{"compound": "Si", "system": "Feᵢ, charge +1, spin 3/2, about C3v symmetry, nucleus: Si with 4 Si at 2.33 to 2.39 Å and 1 Fe at 2.47 Å, 2.47 Å from the atom with the most spin", "method": "HSE", "spin density integrated over the atom's Voronoi cell [electrons]": 0.011, "PAW-sphere s spin population of the atom [electrons]": -0.002, "spin-up minus spin-down p occupation in the atom's PAW sphere [electrons]": 0.003, "d-projected spin magnetization within the atom's PAW sphere [electrons]": 0.003}
{"compound": "a shorted capacitor of tetragonal (P4mm) BaTiO3 (001) between Ir(001) electrodes", "system": "16 cation planes thick, ending in TiO2 below and BaO above, fcc Ir strained to fit the film, abrupt single-domain model, at the bottom electrode", "method": "PBEsol on r²SCAN+rVV10 geometries", "remark": "the same calculation in r2SCAN+rVV10 missed its lab check; carriers spilled into the film in r2SCAN+rVV10, so barriers and fields reflect a pinned band edge, not the interface; includes any change in the interface's bonding", "change in electron Schottky barrier height on polarization reversal (P away from minus toward the electrode) [eV]": 0.55}
{"compound": "the fcc Rh(111) / about 10 Å of melt-quenched TiN / fcc Rh(111) junction", "system": "the lowest in energy of 3 small samples, listed from the bottom up, close-packed rows parallel, the two leads twinned", "method": "GGA-PBEsol", "remark": "the same calculation in r2SCAN missed its lab check; a learned potential made the glass; the film is partly ordered", "rigid work of separation at the weakest rigid cut [J m⁻²]": 4.01, "relaxed W_sep at the weakest rigid cut [J m⁻²]": 3.62, "unrelaxed work of separation of the lower Rh/TiN interface [J m⁻²]": 5.48, "rigid-cut work of separation, TiN/upper Rh [J m⁻²]": 4.36}
{"compound": "Cu", "space_group": "Fm-3m", "system": "Cl-O pair (Cl on Cu's site and interstitial O), 108-site supercell", "method": "r²SCAN", "remark": "not checked against measurements; only an order of magnitude, with no vibrational entropy", "base-10 logarithm of the mass-action constant for pair formation at 100 °C (dilute solution, concentrations per host atom)": 8.0, "base-10 logarithm of the mass-action constant for pair formation at 400 °C (dilute solution, concentrations per host atom)": 4.9}